DFT results

Calculations on NaIrTe2 in P-3m1, trigonal with HSE06 hybrid DFT yield a formation energy of -0.68 eV per atom.
With SevenNet-l3i5 (machine-learned potential), we obtain for CrGaV2O8 in C2/m, monoclinic (remark: without LO-TO splitting) a highest zone-center phonon of 889 cm⁻¹.